crystal, symmetry, system, functional, remark, surface energy [J/m^2]
Zn6Ag5Au, Cmmm, "(010) surface, t_film = 13.1 Å", DFT-HSE06, doubtful: it includes the strain energy of another functional's geometry, 0.91
Cs2SiH6, Fm-3m, "(110) surface, 5.9 Å film", DFT-PBEsol, -, 0.18
Sr6S5Se, C2/m, "(010) surface, t_film = 6.4 Å", DFT-HSE06, -, 0.95
Hf3O, P6_322, "(11-20) surface, t_film = 13.8 Å", DFT-r2SCAN, -, 2.60
Ni8Co4Mn, C2/m, "(100) surface, t_film = 7.8 Å", DFT-HSE06, doubtful: it includes the strain energy of another functional's geometry, 1.89
CuYS2, P3m1, "(11-20) surface, t_film = 5.8 Å", DFT-r2SCAN, -, 0.80
V8Cr, I4/mmm, "(100) surface, 8.8 Å film", HSE03, doubtful: it includes the strain energy of another functional's geometry, 2.52
Al4Ag, I4/mmm, "(101) surface, t_film = 11.4 Å", DFT (LDA), doubtful: it includes the strain energy of another functional's geometry, 1.20